When ScZrFe4 (F-43m) is calculated with r2SCAN, the density is 6.76 g/cm³, the energy above competing phases is -11 meV/atom, the cohesive energy is 4.94 eV/atom and the states at Fermi level is 0.34 per eV per atom.

We ran r²SCAN+rVV10 on orthorhombic manganese tin sulfide MnSnS2 (Pmn21) and found that its energy of formation is -0.79 eV/atom.

We ran r2SCAN on rhombohedral LaAlO3 (lanthanum aluminium oxide) (R-3) and found that its density is 5.70 g/cm³, its energy above competing phases is 307 meV/atom and its cohesive energy is 6.52 eV/atom. As measured, LaAlO3 (rhombohedral perovskite, R-3c) has a density of 6.51 g/cm³.

We ran r2SCAN on Co4Be3Ga2 (P4/mmm) and found that its density is 7.20 g/cm³, its energy above competing phases is 60 meV/atom, its cohesive energy is 4.14 eV/atom and its states at Fermi level is 0.55 per eV per atom.

When the (10-10) face of trigonal sodium indium antimonide NaInSb (P-3m1) is calculated with r²SCAN+rVV10, the surface energy is 0.53 J/m2.

We ran r2SCAN on orthorhombic scandium osmium oxide ScOsO4 (P21212) and found that its density is 7.35 g/cm³, its energy above competing phases is 24 meV/atom and its cohesive energy is 6.16 eV/atom.

When tetragonal MnO (manganous oxide) (I-4m2) (transition: Néel) is calculated with r²SCAN+U fit to orders, the mean-field Néel temperature by the fit to orders is 419 K, the Curie-Weiss temperature by the fit to orders is -1128 K, the magnon bandwidth by the fit to orders is 79 meV and the magnon speed by the fit to orders is 27.3 km/s. Experimentally, MnO (fcc, Fm-3m) has a Curie-Weiss temperature of -610 K.

We ran r²SCAN+rVV10 on monoclinic manganese vanadium sulfide Mn2VS4 (Cm) and found that its energy of formation is -1.07 eV/atom.

When monoclinic thallium molybdenum oxide Tl2MoO6 (C2/c) is calculated with r2SCAN, the computed band gap is 0.87 eV.

We ran r2SCAN on the (001) face of K2NiF4-type Ba2ZrO4 and found that its surface energy is 0.60 J/m2.

When tetragonal intermetallic Cs2Au2Hg (I4/mmm) is calculated with r2SCAN, the volume is 47.0 Å³/atom.

We ran r2SCAN on monoclinic MgVCrCuZnSn (C2/m) and found that its largest atomic moment is 3.42 μB, its magnetisation is 0.00 T and its size of the spin polarisation at Fermi level is 0.00 %.

When hexagonal barium yttrium tungsten arsenide Ba3YWAs5 (P-62m) is calculated with r2SCAN, the volume is 29.8 Å³/atom.

When SrNi3B3 (P-1) is calculated with r2SCAN, the shear modulus is 49 GPa and the Young's modulus is 129 GPa.

We ran r2SCAN on monoclinic hafnium molybdenum carbide Hf2Mo2C3 (C2/m) and found that its shear modulus is 131 GPa and its Young's modulus is 328 GPa.

When TaMn4Al4Si6 (I4/mmm) is calculated with r2SCAN, the volume is 12.5 Å³/atom.